Calculated properties

1. OH-terminated m-ZrO2(-111) (4.5 bridging OH nm⁻²), N atom (in C11H24HfN3; bonded to 2 C and Hf; N-C 1.43 to 1.44 Å, N-Hf 2.10 Å) of reacted HfCp(NMe2)3 (turned into C11H24HfN3 (with H from the slab, on O)), coverage 0.75 × 10¹⁴ cm⁻²: HSE06 ΔSCF on r²SCAN+rVV10 geometries (remark: not checked against measurements; other products may be lower) core-level N 1s binding-energy shift (relative to N bonded to 2 C and Hf in gaseous HfCp(NMe2)3) -0.94 eV
2. the reaction SiI2OC(CH3)(CHC(CH3)(O))* → acac* + SiI2* on Si-terminated NiSi2(111), acac: acetylacetonate: harmonic transition-state theory on r²SCAN+rVV10//rev-vdW-DF2 (remark: the same calculation in rev-vdW-DF2 missed its lab check on barriers; a reactant or product has no intact minimum; further bonds break past the saddle) log10 of the forward rate constant in s⁻¹ (200 °C) -3.5, log10 of the forward rate constant in s⁻¹ (300 °C) -0.3, log10 of the forward rate constant in s⁻¹ (400 °C) 1.8
3. cyclic CH(CH2CH3)CH2CH2CH2CH2 adsorbed on the Ru(10-11) surface: rev-vdW-DF2 (remark: this method missed its lab check on binding energies) harmonic free energy of adsorption at 10 Pa (200 °C) 0.28 eV, harmonic free energy of adsorption at 10 Pa (300 °C) 0.54 eV, harmonic free energy of adsorption at 10 Pa (400 °C) 0.79 eV
4. Cl-terminated Si(100)-(2×1), one Cl per dimer atom, etch step (*Si)2(*SiCl)GeCl → the surface without it + GeCl2(g) (GeCl2 leaving, with its neighbour's Cl; Ge in place of the reacting Si atom), simulation cell with a 1.18 nm² cross-section parallel to the surface: r²SCAN+rVV10 (remark: for the first to leave a perfect terrace; other bonds change too) zero-point correction to the reaction energy (to the separated products) -0.11 eV
5. monoclinic HfO2 (P21/c), Al on Hf's site next to F on O's site, charge +1, spin 1/2, on the O site with 3 Hf at a mean 2.08 Å, about C1 symmetry, nucleus: Hf with 7 O at 2.04 to 2.21 Å, 2.21 Å from the atom with the most spin: DD-PBE0 on HSE06 geometries (remark: a lower, rearranged state exists; the isotropic part lacks core polarization) isotropic ¹⁷⁷Hf hyperfine coupling a -14.0 MHz, axial ¹⁷⁷Hf hyperfine coupling b (A∥ = a + 2b) 0.50 MHz
6. B-tantalum pentoxide, Cd_{Ta} defect: DFT-HSE06 (remark: a charge may not be stable; the host's gap is unsure) transition level above valence band (+3/+2) 0.87 eV, transition level below conduction band (+3/+2) 3.89 eV, transition level above valence band (+2/+1) 0.98 eV, transition level below conduction band (+2/+1) 3.78 eV
7. InGaZnO4 (IGZO) (P2/m, No. 10), nearest-neighbor Zn_{Ga}–Zn_{Ga} pair, Ga and Zn ordered in rows, charge +1, spin 3/2, about Cs symmetry, nucleus: O with 2 Ga at 1.91 to 2.15 Å and 2 Zn at 1.98 to 2.01 Å, 4.32 Å from the atom with the most spin, mean of 2 alike: PBEsol on HSE06 geometries (remark: a mean over unlike nuclei or directions; the sign means little, as η is near 1) quadrupole coupling eQVzz/h of ¹⁷O -2.17 MHz
8. amorphous SiO2 surface with an OH density of 4.1 nm⁻², reaction PhSH → SPh* + H* (by S-H scission, opening one of the surface's Si-O bonds; PhSH = benzenethiol), cell footprint 1.45 nm²: rev-vdW-DF2//r²SCAN+rVV10 (remark: r2SCAN+rVV10 missed its lab check on barriers; one patch of a glass that a learned potential made; the slab has a lower form) activation barrier (from the adsorbed state) 1.49 eV, transition-state energy (relative to the separated reactants) 0.60 eV
9. amorphous indium gallium zinc oxide with an atomic ratio of In:Ga:Zn = 4:1:1, Zn atom (bonded to 5 O at 2.02 to 2.22 Å) (the higher in coupling of 2 such), undefected host, quenched structure no. 4: r²SCAN with semicore states (remark: such values missed their lab check; a learned potential made the glass) quadrupole coupling C_Q of ⁶⁷Zn 17.7 MHz
10. clean Mo(110), reaction MeSH → SMe* + H* (by S-H scission; MeSH = methanethiol), cell footprint 1.12 nm²: RPBE//r²SCAN+rVV10 (remark: r2SCAN+rVV10 missed its lab check on barriers) activation barrier (from the adsorbed state) 0.19 eV, transition-state energy (relative to the separated reactants) -0.68 eV
11. second transition state in the aqueous cleavage of the Ga-O bond of Ga(OH)2(H2O)-OZn(OH)(H2O)2 (a cluster model of an oxide of In, Ga, Zn or Sn, such as IGZO or ITO) by HF2⁻, 3 further explicit waters, etchant at 1 mol/L, a path on which the metal first binds the new group; at this point: Ga-O breaks: ωB97M-V/SMD//B3LYP-D4 Ga-O Wiberg bond order (bond to the leaving group) 0.15, intrinsic atomic orbital charge on the central Ga 1.33 e, intrinsic atomic orbital charge on the leaving O -1.03 e
12. layered hexagonal (held flat) GaN with Mg on 12.5% of the cation sites and Hf on 12.5% of the cation sites, stress-free, one quasi-random Ga36Mg6Hf6N48 cell: DFT-r2SCAN (remark: not checked against measurements) lattice constant a 3.394 Å, lattice constant c 4.650 Å
13. gaseous ZrCl(NMe2)⁻, doublet, anion of: chloro(dimethylamido)zirconium: ωB97X-D3(BJ) Hirshfeld charge on the Zr atom -0.21 e, Hirshfeld charge on the Cl atom -0.39 e, Hirshfeld charge on the dimethylamido ligand -0.39 e, Hirshfeld spin population on the Zr atom 0.97, Hirshfeld spin population on the Cl atom 0.01, Hirshfeld spin population on the dimethylamido ligand 0.01
14. gas-phase dissociation dmp⁻ → (CH3)2NCH2CH2CH + H⁻, parent molecule: 3-dimethylaminopropyl radical: ωB97M-V//ωB97X-D3(BJ) (remark: not checked against measurements; a ground state's spin is unsure) dissociation energy at 0 K 3.90 eV
15. an isolated pair of neutral As and Tl atoms, lowest electronic state found, classical scattering by the repulsive part of the potential, by centre-of-mass energy: scalar-relativistic ωB97M-V (remark: not checked against measurements) momentum-transfer cross section (at 100 eV) 4.92 Å², momentum-transfer cross section (at 300 eV) 3.22 Å², momentum-transfer cross section (at 1000 eV) 1.85 Å², momentum-transfer cross section (at 3000 eV) 1.02 Å²
16. (10-14) MgCl2 surface, reaction Mg* + Cl* + HCOOH(g) → Mg(HCOO)* + HCl(g) at a top Mg atom (originally bonded to 5 Cl), simulation cell with a 1.56 nm² cross-section parallel to the surface: r²SCAN+rVV10 (remark: not checked against measurements) reaction energy of the ligand's uptake -0.17 eV